Experimentally, unstrained NbN (phase not stated) has a band gap of 0 eV (a metal, no gap).
Task: estimate the mBEEF result for delta′-niobium nitride [#194] (+1% biaxial strain in the (11-20) plane).
Answer: calculated VBM–CBM gap 0.00 eV

Q: What does DSH give for Li3Ti3Ir3SnSi2 [Imm2]?
A: The calculated minimum direct band gap is 1.854 eV.